compound & symmetry & functional & cell volume per atom [A^3/atom] \\
\hline
Hg$_{6}$S$_{5}$Se & C222 & DFT-PBEsol & 25.9 \\